Calculated properties

[B(H3SiO4)2(OH)] dissolved in water, trigonal planar, singlet, ligand bound by 2 O, protonated at O ×6; ligand, in any protonation state: silicate
functional: B3LYP-D4/C-PCM with no outer waters
highest harmonic wavenumber: 3813 cm-1

[Ru(C2O4)2(OH)(H2O)]2− in water, octahedral, doublet, ligand bound by 4 carboxyl O; ligand, in any protonation state: oxalate
functional: B3LYP-D4/C-PCM with no outer waters
highest harmonic wavenumber: 3796 cm-1

aqueous species Ru(C6H5O7)(H2O)3⁻, octahedral, singlet, ligand bound by 1 alcohol OH and 2 carboxyl O, protonated at coordinated alcohol O; ligand, in any protonation state: citrate
functional: B3LYP-D4/C-PCM with no outer waters
highest harmonic wavenumber: 3810 cm-1

[Mn(C2H7NO)2(H2O)2]²⁺ complex in water, distorted octahedral, sextet, ligand bound by 2 alcohol OH and 2 amine N, protonated at coordinated alcohol O ×2; ligand, in any protonation state: ethanolamine
functional: B3LYP-D4/C-PCM with no outer waters
highest harmonic wavenumber: 3830 cm-1

aqueous species Ge(C2H4NO2)2(OH)3⁻, octahedral, singlet, ligand bound by 2 amine N and 1 carboxyl O; ligand, in any protonation state: glycinate
functional: B3LYP-D4/C-PCM with no outer waters
highest harmonic wavenumber: 3804 cm-1